## YHBrI (space group R3m)
TASK results
hole effective mass (harmonic mean over directions): 1.169 mₑ

## V2Se3SH2 (space group Pm)
r2SCAN+D3(BJ) results
hole effective mass (harmonic mean over directions): 1.680 mₑ
median optical excitation energy: 3.496 eV
excess enthalpy over a mechanical mixture of R3m VSe<sub>2</sub>H and R3m VS<sub>2</sub>H: -0.159 meV/atom

## Ga<sub>4</sub>AlIn<sub>5</sub>P<sub>4</sub>Sb<sub>6</sub> (space group Cm)
DFT (r2SCAN) results
remark: doubtful: the gap is so narrow that the bands may be inverted
hole effective mass (harmonic mean over directions): 0.104 mₑ

## As<sub>2</sub>OS<sub>2</sub> (space group P1), atomically thin sheet, 2 layers
DFT (LDA) results
remark: doubtful
hole effective mass (harmonic mean over directions): 2.421 mₑ